Simulation summary

- LiMgCl2Br (P21/m): r2SCAN+rVV10 direction-averaged hole mass mh (harmonic mean) 1.398 m₀
- orthorhombic rubidium magnesium gold telluride (RbMgAuTe₂) (Cmme, no. 67): OFR2 (remark: doubtful) direction-averaged hole mass mh (harmonic mean) 0.683 m₀